{"formula": "Mn3PdS6", "sg": "R-3", "xc": "r²SCAN", "mass per unit volume [g cm⁻³]": 4.28, "E_hull (compound itself excluded from the hull) [meV/atom]": 57, "cohesive energy of the solid [eV per atom]": 3.88, "DOS(E_F) [per eV per atom]": 0.23}
{"formula": "MnGa2S4", "sg": "I-4", "xc": "r2SCAN+rVV10", "mass per unit volume [g cm⁻³]": 3.57, "E_hull (compound itself excluded from the hull) [meV/atom]": -16, "cohesive energy of the solid [eV per atom]": 4.04, "measured": "MnGa2S4 (α, C2/c): density = 3.6 g/cm³ (X-ray density)"}
{"formula": "Ni2Gd2O5", "sg": "Cc", "xc": "r2SCAN+U", "mass per unit volume [g cm⁻³]": 7.33, "E_hull (compound itself excluded from the hull) [meV/atom]": 122}
{"formula": "CuGeAsSe", "sg": "R3m", "xc": "HSE06", "mass per unit volume [g cm⁻³]": 5.49, "E_hull (compound itself excluded from the hull) [meV/atom]": -10}
{"formula": "NbTe5", "sg": "Cmcm", "xc": "rev-vdW-DF2", "mass per unit volume [g cm⁻³]": 6.51, "E_hull (compound itself excluded from the hull) [meV/atom]": 65, "DOS(E_F) [per eV per atom]": 0.53}
{"formula": "PbLa3N", "sg": "Pm-3m", "xc": "r2SCAN+rVV10", "mass per unit volume [g cm⁻³]": 7.96, "E_hull (compound itself excluded from the hull) [meV/atom]": -40, "cohesive energy of the solid [eV per atom]": 5.25, "DOS(E_F) [per eV per atom]": 0.63}
{"formula": "Ga4CdAs4S", "sg": "R3m", "xc": "r²SCAN", "mass per unit volume [g cm⁻³]": 5.17, "E_hull (compound itself excluded from the hull) [meV/atom]": 7, "cohesive energy of the solid [eV per atom]": 3.20}
{"formula": "ordered Mg0.6Hg0.4Se", "sg": "I-4m2", "xc": "r2SCAN+rVV10", "mass per unit volume [g cm⁻³]": 5.31, "E_hull (compound itself excluded from the hull) [meV/atom]": 32, "cohesive energy of the solid [eV per atom]": 3.00}
{"formula": "BaVSi2O7", "sg": "I4/m", "xc": "r2SCAN+U", "mass per unit volume [g cm⁻³]": 4.14, "E_hull (compound itself excluded from the hull) [meV/atom]": 10, "measured": "BaVSi2O7 (suzukiite, Ama2): density = 4.03 g/cm³ (from X-ray cell; natural, contains about 3.2% SrO)"}
{"formula": "CoMgSiO4", "sg": "Pnma", "xc": "r2SCAN+U", "mass per unit volume [g cm⁻³]": 3.97, "E_hull (compound itself excluded from the hull) [meV/atom]": 13}
{"formula": "Pt3Sc2Ca", "sg": "P4/mmm", "xc": "r²SCAN", "mass per unit volume [g cm⁻³]": 10.52, "E_hull (compound itself excluded from the hull) [meV/atom]": -3, "cohesive energy of the solid [eV per atom]": 5.75, "DOS(E_F) [per eV per atom]": 0.50}
{"formula": "Ag2BeSnS4", "sg": "I-4", "xc": "r²SCAN", "mass per unit volume [g cm⁻³]": 4.62, "E_hull (compound itself excluded from the hull) [meV/atom]": 2, "cohesive energy of the solid [eV per atom]": 3.62}
{"formula": "Ga2MgSiN4", "sg": "I-42m", "xc": "r²SCAN", "mass per unit volume [g cm⁻³]": 4.70, "E_hull (compound itself excluded from the hull) [meV/atom]": 29, "cohesive energy of the solid [eV per atom]": 4.88}
{"formula": "RuTaO4", "sg": "C2/m", "case": "no spin", "xc": "r²SCAN", "mass per unit volume [g cm⁻³]": 8.58, "cohesive energy of the solid [eV per atom]": 6.39, "DOS(E_F) [per eV per atom]": 0.535}
{"formula": "Sc2NaS3", "sg": "P-3m1", "xc": "r²SCAN", "mass per unit volume [g cm⁻³]": 3.02, "E_hull (compound itself excluded from the hull) [meV/atom]": 2, "cohesive energy of the solid [eV per atom]": 5.04, "DOS(E_F) [per eV per atom]": 0.27}
{"formula": "AlZn2Zr2", "sg": "I4/mmm", "xc": "r²SCAN", "mass per unit volume [g cm⁻³]": 6.37, "E_hull (compound itself excluded from the hull) [meV/atom]": 92, "cohesive energy of the solid [eV per atom]": 3.93, "DOS(E_F) [per eV per atom]": 0.51}